| compound | space group | theory | result |
|---|---|---|---|
| SiGe3S4 | Cm | rVV10 | mean distance from Si to its 4 nearest neighbours 2.317 Å; mean distance from Ge to its 4 nearest neighbours 2.402 Å |
| SiC3O8 | C2 | DFT (PBEsol) | mean distance from Si to its 4 nearest neighbours 1.645 Å; mean distance from C to its 4 nearest neighbours 1.395 Å |
| Ba₂SiS₄ | P2₁/m, No. 11 | r2SCAN meta-GGA | mean distance from Si to its 4 nearest neighbours 2.126 Å |
| Sn₄SiGe₃Se₁₂ | P1, No. 1 | r2SCAN+rVV10 | mean distance from Si to its 4 nearest neighbours 2.293 Å |
| SnSi₂Ge | Cm, No. 8 | r2SCAN meta-GGA | mean distance from Si to its 4 nearest neighbours 2.461 Å; mean distance from Sn to its 4 nearest neighbours 2.600 Å |
| Sn₅GeSiC₃ | Cm, No. 8 | r2SCAN meta-GGA | mean distance from Si to its 4 nearest neighbours 2.546 Å; mean distance from C to its 4 nearest neighbours 2.232 Å |
| Cd₂Si₂AsSb₃ | C2, No. 5 | r2SCAN meta-GGA | mean distance from Si to its 4 nearest neighbours 2.540 Å |
| Ba₄SiGeS₄Se₄ | Pm, No. 6 | r2SCAN meta-GGA | mean distance from Si to its 4 nearest neighbours 2.201 Å; mean distance from Ge to its 4 nearest neighbours 2.280 Å |